First-principles data

[MACE-MPA-0+D3(BJ) (machine-learned potential)] Cs2SiGeH6 [#6] (remark: doubtful: it relaxed to a cell whose proportions differ from the given one's by over 8%): volume = 19.9 Å³ per atom
[HSE06] BaMgB2O5 [C2], +1% biaxial strain in the (100) plane: volume = 13.5 Å³ per atom
[r²SCAN] Ti2TaMo3 [#65]: volume = 16.0 Å³ per atom
[rMS-RPBEl] In2TlAl2Sb5 [Imm2], at 6 GPa: volume = 30.2 Å³ per atom